Q: What does MACE-MPA-0+D3(BJ) (machine-learned potential) give for a sheet of ZrSnS4 (P21/m) (2 layers)?
A: The cleavage energy E_cl is 0.40 J m⁻².

Q: What does HSE06+D3 give for an isolated sheet of MgTe (No. 166) (layer count 3)?
A: The cleavage energy E_cl is 0.17 J m⁻².

Q: What does rev-vdW-DF2 give for an isolated sheet of Cl₂OOs (No. 71) (1L nanosheet)?
A: The cleavage energy E_cl is 0.29 J m⁻².

Q: What does r2SCAN+D3(BJ) give for an isolated sheet of Te₅Ti (No. 63) (1L nanosheet)?
A: The cleavage energy E_cl is 0.31 J m⁻².

Task: estimate the r2SCAN+rVV10 result for an isolated sheet of Cl₆Li₂Os (No. 148) (1L nanosheet).
Answer: cleavage energy E_cl 0.21 J m⁻²

Task: estimate the HSE06+D3 result for a sheet of In4Ga2Te3Se3 (Cm) (2 layers).
Answer: cleavage energy E_cl 0.19 J m⁻²

Q: What does HSE06+D3 give for an isolated sheet of S₂Se₆Sn₃Ti (No. 8) (1L nanosheet)?
A: The cleavage energy E_cl is 0.22 J m⁻².

Task: estimate the LDA result for a sheet of V2CS2 (P-3m1) (3 layers).
Answer: cleavage energy E_cl 0.28 J m⁻²

Q: What does rVV10 give for an isolated sheet of ordered In₀.₅Ga₀.₅Se₀.₇₅Te₀.₂₅ (No. 6) (1L nanosheet)?
A: The cleavage energy E_cl is 0.27 J m⁻².

Q: What does HSE06+D3 give for an isolated sheet of F₃OV (No. 36) (1L nanosheet)?
A: The cleavage energy E_cl is 0.20 J m⁻².

Q: What does rVV10 give for a sheet of AuAlClBr3 (P1) (2 layers)?
A: The cleavage energy E_cl is 0.26 J m⁻².

Q: What does PET-MAD-S 1.6+D3(BJ) (machine-learned potential) give for an isolated sheet of S₄Se₂SnW₂ (No. 8) (1L nanosheet)?
A: The cleavage energy E_cl is 0.40 J m⁻².